Computed values

Within WC, 2H-SiC [P63mc] (started as wurtzite) (remark: doubtful: it includes the strain energy of another functional's geometry) is found to have an energy relative to the P63mc (form 1) structure of 3.46 meV/atom.